r²SCAN+rVV10 and r²SCAN predicts that BaSrCa₂Sb₂O (I4mm) has a mean longitudinal polar phonon of 27 meV. r2SCAN predicts that brannerite-type MgV₂O₆ (C2/m) has a mean longitudinal polar phonon of 80 meV. r2SCAN gives La₂PtO₄ (Cmce) a mean longitudinal polar phonon of 47 meV. r²SCAN+rVV10 and r²SCAN gives PbO (Aem2) a mean longitudinal polar phonon of 37 meV. r2SCAN gives luzonite Ga3AlAs4 (P-43m) a mean longitudinal polar phonon of 37 meV. r²SCAN+rVV10 and r²SCAN gives Sr₄SbPO (I4mm) a mean longitudinal polar phonon of 27 meV. r²SCAN+rVV10 and r²SCAN predicts that zinc-blende CdTe has a mean longitudinal polar phonon of 21 meV. r2SCAN gives Li₃RhH₄ (Cmcm) a mean longitudinal polar phonon of 49 meV. r²SCAN+rVV10 and r²SCAN gives Sc2GeTe4 (C2/m) a mean longitudinal polar phonon of 21 meV. r2SCAN gives Sr₂Bi₂O₂Se₃ (C2/m) a mean longitudinal polar phonon of 24 meV. r2SCAN gives SrAu₂S₄ (I4₁/a) a mean longitudinal polar phonon of 19 meV. r2SCAN gives Ca₂Ta₂O₇ (Fd3̄m) a mean longitudinal polar phonon of 77 meV. r²SCAN+rVV10 and r²SCAN predicts that KNiPS₄ (P4₂/mnm) has a mean longitudinal polar phonon of 27 meV. r²SCAN+rVV10 and r²SCAN gives AlTe (R3m) a mean longitudinal polar phonon of 36 meV. r2SCAN predicts that cubic perovskite LaAlO₃ has a mean longitudinal polar phonon of 68 meV. r²SCAN+rVV10 and r²SCAN predicts that NbOCl3 (P-421m) has a mean longitudinal polar phonon of 57 meV. r2SCAN predicts that YScS3 (Pnma) has a mean longitudinal polar phonon of 42 meV. r²SCAN+rVV10 and r²SCAN predicts that BaGa₂Se₄ (Cccm) has a mean longitudinal polar phonon of 23 meV. r²SCAN+rVV10 and r²SCAN gives CaLaPS (R3m) a mean longitudinal polar phonon of 38 meV. r2SCAN gives ZnBeSe₂ (P4̄m2) a mean longitudinal polar phonon of 43 meV. r²SCAN+rVV10 and r²SCAN predicts that Cu₆TaVTe₈ (P4̄m2) has a mean longitudinal polar phonon of 15 meV. r²SCAN+rVV10 and r²SCAN predicts that Ba₃SmInS₆ (R3̄c) has a mean longitudinal polar phonon of 33 meV. r²SCAN+rVV10 and r²SCAN predicts that Ge₂SeS₃ (Cm) has a mean longitudinal polar phonon of 42 meV. r2SCAN predicts that ZrPN3 (C2/c) has a mean longitudinal polar phonon of 80 meV. r2SCAN predicts that CuAlTeS (Cc) has a mean longitudinal polar phonon of 44 meV. r²SCAN+rVV10 and r²SCAN gives Ba₂ZnSe₃ (Pnma) a mean longitudinal polar phonon of 22 meV. r2SCAN gives LiGaS2 (Pna21) a mean longitudinal polar phonon of 49 meV. r2SCAN predicts that Ba₃Sb₂O₆ (P1̄) has a mean longitudinal polar phonon of 33 meV. r2SCAN predicts that LiCuO (I4/mmm) has a mean longitudinal polar phonon of 68 meV. r2SCAN predicts that CaUO₄ (R3̄m) has a mean longitudinal polar phonon of 71 meV. r2SCAN gives SrAg₂GeS₄ (I222) a mean longitudinal polar phonon of 23 meV. r2SCAN gives Ba₂Mg₃H₁₀ (C2/m) a mean longitudinal polar phonon of 102 meV.